First-principles data

Formula; Symmetry; System; Method; Remark; Result
CoCu2Al2; R3m; -; LAK; -; net moment 0.33 μB per atom
W2MoCrN4; P3m1; -; PET-OMat-S (machine-learned potential); without LO-TO splitting; top optical phonon 610 cm⁻¹
Al4TeSe2S; P3m1; (0001) plane strained biaxially by -0.75%; GW (G0W0 from PBE); -; calculated smallest direct gap 2.358 eV
Ba2TiO4; I4/mmm; same cell size and shape as Sr2TiO4; MACE-MPA-0 (machine-learned potential); -; "shear modulus (Hill average) 59.50 GPa; Young's modulus (Hill average) 161.4 GPa; elastic constant C11 291.7 GPa; elastic constant C12 118.7 GPa; elastic constant C13 129.6 GPa; elastic constant C33 356.1 GPa"